Task: estimate the r2SCAN ΔSCF on r2SCAN+rVV10 geometries result for a C atom (in C8H18MoN2; bonded to 3 H and C; one of 6 alike) of the adsorbed product of the step O-H* + O-Mo(NtBu)2(NMe2)* → (O)2Mo(NtBu)2* + HNMe2 (earlier: Mo(NtBu)2(NMe2)2 binds at O-H and loses NMe2 as HNMe2) on amorphous SiO2 with 4.1 OH per nm² (coverage 0.69 per nm²) (remark: its lab check passed, but had no case like this; one small patch, and a learned potential made the glass; the surface is metastable, as it has a lower form; the product may have lower forms).
Answer: E_B(C 1s) (adsorbate-free surface E_vac = 0, calibrated to one experimental line) 289.99 eV